First-principles data

Si(001)-(2×1) slab with the remaining surface sites passivated by hydrogen, band of the umbrella of SiH3 bonded to Si (mixed with the umbrella of SiH3 bonded to Ge; one mode per cell) at the reacting site after the step Si2H6(g) → SiH3* + SiH3* (at neighbouring atoms of two dimers in one row (bare Si and bare Ge)), cell area 2.4 nm²; rev-vdW-DF2 (remark: the product may have lower forms); harmonic normal-mode frequency 840 1/cm